DFT-HSE06 run on Li5AlO4 (space group Pbca), F on O's site, site 8c at 0.23 0.24 0.75 (remark: further charges may be stable) finished: (1-/1+) level relative to the valence band maximum = 5.64 eV, (1-/1+) level's depth below the conduction band minimum = 0.99 eV
DFT-HSE06 run on BeZn3Se4 (space group P-43m, No. 215), point defect Li_Be (remark: further charges may be stable) finished: (1-/0) level relative to the valence band maximum = 0.15 eV, (1-/0) level's depth below the conduction band minimum = 2.84 eV
DD-RSH-CAM run on ordered MgSe0.75S0.25 (space group Pmn21, No. 31), point defect H_i finished: (1-/1+) level relative to the valence band maximum = 2.78 eV, (1-/1+) level's depth below the conduction band minimum = 2.03 eV
DFT-HSE06 run on ZnCa2O3 (space group Cmc21, No. 36), point defect Li_Ca (remark: further charges may be stable) finished: (0/1+) level relative to the valence band maximum = 0.63 eV, (0/1+) level's depth below the conduction band minimum = 3.44 eV, (1-/0) level relative to the valence band maximum = 0.67 eV, (1-/0) level's depth below the conduction band minimum = 3.40 eV